{"formula": "TiMn2Sn(100)", "sg": "Ama2", "case": "4.4 Å slab", "xc": "GGA-PBEsol", "remark": "doubtful", "calculated electronic band gap [eV]": 0.00}
{"formula": "ordered Cd0.5Zn0.5Te", "sg": "R3m", "xc": "HSE03", "calculated electronic band gap [eV]": 1.48}
{"formula": "PbGa2O4", "sg": "Ama2", "xc": "PBE0@PBE", "calculated electronic band gap [eV]": 5.49}
{"formula": "brookite TiO2(010)", "sg": "Pbca", "case": "9.3 Å slab", "xc": "GGA-PBE", "calculated electronic band gap [eV]": 2.66, "experimental value": "bulk TiO2 (brookite, Pbca): band gap 3.2 eV (approximate)"}
{"formula": "2H-PbI2", "case": "sheet, 2 monolayers", "xc": "DFT-LDA", "calculated electronic band gap [eV]": 2.26, "experimental value": "bulk PbI2 (hexagonal, P-3m1): band gap 2.32 eV (298 K)"}
{"formula": "Si2N2O(110)", "sg": "Cmc21", "case": "9.4 Å slab", "xc": "r2SCAN meta-GGA", "calculated electronic band gap [eV]": 4.22}
{"formula": "Ge3H", "case": "sheet, outermost H replaced by F", "xc": "HSE06 hybrid DFT", "calculated electronic band gap [eV]": 0.94}
{"formula": "AlBN2", "sg": "Cm", "case": "(010) surface, 6.8 Å film", "xc": "HSE06@PBE", "calculated electronic band gap [eV]": 3.08}
{"formula": "ordered In0.5Ga0.5As(11-20)", "sg": "R3m", "case": "10.6 Å slab", "xc": "PBE+D3(BJ)", "calculated electronic band gap [eV]": 0.82, "experimental value": "bulk In0.5Ga0.5As (alloy, F-43m): band gap 0.81 eV"}
{"formula": "CdPdO2(110)", "sg": "Pmna", "case": "3.5 Å slab", "xc": "HSEsol", "calculated electronic band gap [eV]": 1.91}
{"formula": "HfZrGe2O8", "sg": "I-4", "xc": "PBE0@PBE", "calculated electronic band gap [eV]": 6.65}
{"formula": "γ-TeO2(010)", "case": "5.1 Å slab", "xc": "HSE06@PBE", "calculated electronic band gap [eV]": 4.47, "experimental value": "bulk TeO2 (P41212): optical gap 3.5 eV"}